{"compound": "one Ru adatom on the Cu(100) surface biaxially compressed by 1.5%", "method": "GGA-PBEsol", "remark": "not checked against measurements", "lowest-barrier direction's hop activation energy [eV]": 0.886, "exchange diffusion barrier with a surface atom [eV]": 0.870}